Simulation summary

formula, system, theory, remark, isotropic ¹¹⁵In hyperfine coupling a [MHz], axial ¹¹⁵In hyperfine coupling b (A∥ = a + 2b) [MHz]
bixbyite In2O3, "Zn-on-In substitution neighboring F in an interstitial position, charge -1, spin 1/2, on the In site with 6 O at a mean 2.18 Å, about C1 symmetry, nucleus: In with 6 O at 2.13 to 2.27 Å, 2.27 Å from the atom with the most spin", DD-PBE0 on HSE06 geometries, the isotropic part lacks core polarization, -69.8, -2.33